Calculated properties

gaseous HfBr(NMe2)3⁻, doublet, anion of: bromotris(dimethylamido)hafnium
functional: ωB97X-D3(BJ)
remark: the ion is at best metastable
Hf-Br distance: 2.697 Å
shortest Hf-N distance (center to ligand): 2.070 Å
longest Hf-N distance (center to ligand): 2.106 Å
smallest Br-Hf-N angle: 94 degrees
largest Br-Hf-N angle: 159 degrees
smallest N-Hf-N angle: 94 degrees